DFT results

K₂CaSnSe₄ (I4̄2m, #121)
functional: r²SCAN+rVV10
formation energy: -1.34 eV/atom

Zr₃Mn₂Ge₃ (Cmcm, #63)
functional: r2SCAN
formation energy: -0.69 eV/atom

CsNi2Te3 (R-3m)
functional: r²SCAN+rVV10
formation energy: -0.47 eV/atom

V₂ZnN (Cmcm, #63)
functional: PBEsol
formation energy: -0.77 eV/atom